Within HSE06-D3(BJ)//r2SCAN+rVV10, the etch step (*Ge)Si(OH)3 + H2O(g) → *GeH + Si(OH)4(g) (H2O breaking the last Si-Ge back bond; once the site has reacted with 2 H2O) on Si0.5Ge0.5(100)-(2×1), with one H on each dimer atom (at the Si that starts bonded to O at 1.63, O at 1.64, O at 1.64 and Ge at 2.39 Å, whose 2.39 Å bond breaks, 1.22 nm² cell) (remark: its k-points omit Γ, so the gap may be too wide; may include the relief of strain in an etched pit; one random arrangement of the alloy) is found to have a calculated gap of the thin slab with its surface states (after the step, with any gaseous product gone) of 2.21 eV, a highest occupied level of the slab (after the step, with any gaseous product gone, relative to vacuum) of -5.31 eV and a lowest unoccupied level of the slab (after the step, with any gaseous product gone, relative to vacuum) of -3.11 eV.

Within r2SCAN+rVV10, the etch step (*O)3SiF + NH3(g) → (*O)2SiF(NH2) + *OH (NH3 breaking the Si-O back bond) on α-cristobalite SiO2(101) with 4.9 single silanols per nm² (1.63 nm² cell) is found to have a calculated gap of the thin slab with its surface states (before the step) of 6.68 eV and a calculated gap of the thin slab with its surface states (with the products adsorbed) of 6.06 eV.

The etch step (*N)SiF3 + HF(g) + HF(g) → *NH + HF(g) + SiF4(g) (HF breaking the last Si-N back bond, with a second HF as the proton's relay; once the site has reacted with 2 HF) on β-Si3N4(0001) surface with 6.0 OH groups and 6.0 NH groups per nm² (in-plane cell area of 1.50 nm²) was studied in HSE06-D3(BJ)//r2SCAN+rVV10 (remark: one edge is a state of the slab's back; the surface is metastable, as it has a lower form), where its calculated gap of the thin slab with its surface states (before the step) equals 5.02 eV, its highest occupied level of the slab (before the step, relative to vacuum) equals -7.11 eV and its lowest unoccupied level of the slab (before the step, relative to vacuum) equals -2.09 eV.

The etch step CH3Cl(g) → CH3 (on 1 O) + Cl (on 1 Sn) (CH3Cl breaking its C-Cl bond) on bare rutile SnO2(110) slab (in-plane cell area of 1.29 nm²) was studied in r2SCAN+rVV10 (remark: sensitive to the slab's thickness), where its calculated gap of the thin slab with its surface states (before the step) equals 1.41 eV, its calculated gap of the thin slab with its surface states (at the transition state) equals 1.40 eV and its calculated gap of the thin slab with its surface states (with the products adsorbed) equals 1.38 eV.